Compound	System	Theory	Remark	Energy of the final state relative to the neutral site alone and a free H atom [eV]
ordinary Si–O bond in the vicinity of the interface of amorphous La2O3 on amorphous SiO2	2.7 Å into the amorphous SiO2 from interface 1, total charge 0, reaction: Si-O + a free H atom → Si• + H-O	r2SCAN+rVV10	one path at one site in one model; an end point may not be fully relaxed; may include a change elsewhere in the stack; not checked against measurements	-0.17